Task: estimate the a mean-field microkinetic model on r2SCAN+rVV10//rev-vdW-DF2 (worse than guessing on published processes) result for Ru thermal ALD on Ru(0001) with Ru(DMBD)(CO)3 as precursor, NH3 as first co-reactant and H2 as second co-reactant (doses: 10 Pa for 2 s then 100 Pa for 10 s then 100 Pa for 10 s, with 5 s purges, dmbd: 2,3-dimethylbutadiene) (remark: this model missed its lab check; the model has no sink for the precursor's carbon, so any that stays limits growth; no growth of Ru, with solid C favoured; that may be false, as this functional puts deposition too far uphill).
Answer: net growth per cycle (GPC) of Ru at 200 °C 0.11 atoms/nm²